Formula, Space group, Method, Remark, Result
Co2AlSi, Fm-3m, r2SCAN, -, "maximum local magnetic moment 0.74 μB; μ0M 0.33 T; magnitude of the spin polarisation P at the Fermi energy 56 %; lowest energy among non-FM spin configurations, referenced to FM 59 meV per magnetic atom"
ZnFe2(AsO3)2(OH)2, "C2/m, monoclinic", r2SCAN+U, -, "maximum local magnetic moment 3.99 μB; μ0M 0.00 T; lowest energy among non-FM spin configurations, referenced to FM -13 meV per magnetic atom"
Ni2Pd4Cu3In3, "P4/mmm, tetragonal", r2SCAN, the magnetic order is undecided, "maximum local magnetic moment 0.51 μB; μ0M 0.00 T; magnitude of the spin polarisation P at the Fermi energy 0.00 %; lowest energy among non-FM spin configurations, referenced to FM -1 meV per magnetic atom"
Ni7Pt, R-3m, r2SCAN, the magnetic order is undecided, "maximum local magnetic moment 0.95 μB; μ0M 0.00 T; magnitude of the spin polarisation P at the Fermi energy 0.00 %; lowest energy among non-FM spin configurations, referenced to FM 0.0 meV per magnetic atom"
Hf5C4Bi3, "C2/m, monoclinic", r2SCAN, -, maximum local magnetic moment 0.23 μB; μ0M 0.00 T; magnitude of the spin polarisation P at the Fermi energy 0.00 %
MgPt4Ga, I4/mmm, r2SCAN, the magnetic order is undecided, "maximum local magnetic moment 0.16 μB; μ0M 0.05 T; magnitude of the spin polarisation P at the Fermi energy 11 %; lowest energy among non-FM spin configurations, referenced to FM 3 meV per magnetic atom"
KBa7Sr7Gd(O2)16, "P1, triclinic", r2SCAN, the magnetic order is undecided, "maximum local magnetic moment 6.87 μB; μ0M 0.11 T; lowest energy among non-FM spin configurations, referenced to FM 0.0 meV per magnetic atom"
Ni7Cu5, P63, r2SCAN, the magnetic order is undecided, "maximum local magnetic moment 0.75 μB; μ0M 0.00 T; magnitude of the spin polarisation P at the Fermi energy 0.00 %; lowest energy among non-FM spin configurations, referenced to FM -1 meV per magnetic atom"
FeB7As8O32, "I-4, tetragonal", r2SCAN+U, the magnetic order is undecided, "maximum local magnetic moment 3.80 μB; μ0M 0.10 T; lowest energy among non-FM spin configurations, referenced to FM 0.0 meV per magnetic atom"
CoNi3Pt2, "Pm, monoclinic", r2SCAN, -, "maximum local magnetic moment 2.08 μB; μ0M 0.79 T; magnitude of the spin polarisation P at the Fermi energy 62 %; lowest energy among non-FM spin configurations, referenced to FM 26 meV per magnetic atom"
Mn3Zn3B, "Fd-3m, cubic", r2SCAN, -, "maximum local magnetic moment 3.23 μB; μ0M 1.27 T; magnitude of the spin polarisation P at the Fermi energy 6 %; lowest energy among non-FM spin configurations, referenced to FM 45 meV per magnetic atom"
Ti7V2Sn2C8, P-3m1, r2SCAN, the magnetic order is undecided, "maximum local magnetic moment 0.55 μB; μ0M 0.00 T; magnitude of the spin polarisation P at the Fermi energy 0.00 %; lowest energy among non-FM spin configurations, referenced to FM -1 meV per magnetic atom"
CaPbBi2Mn4Al2O16, "Pm, monoclinic", r2SCAN+U+rVV10, the magnetic order is undecided, "maximum local magnetic moment 2.62 μB; μ0M 0.45 T; lowest energy among non-FM spin configurations, referenced to FM -1 meV per magnetic atom"
Ni7Si, Fm-3m, PBEsol, -, "maximum local magnetic moment 0.54 μB; μ0M 0.34 T; magnitude of the spin polarisation P at the Fermi energy 73 %; lowest energy among non-FM spin configurations, referenced to FM 10 meV per magnetic atom"
Pb4Os4O13, "F-43m, cubic", r2SCAN, -, "maximum local magnetic moment 0.89 μB; μ0M 0.00 T; magnitude of the spin polarisation P at the Fermi energy 0.00 %; lowest energy among non-FM spin configurations, referenced to FM -131.2 meV per magnetic atom"
Ca33Mn4GeO38, "R3, rhombohedral", r2SCAN+U, the magnetic order is undecided, "maximum local magnetic moment 4.36 μB; μ0M 0.00 T; lowest energy among non-FM spin configurations, referenced to FM 0.0 meV per magnetic atom"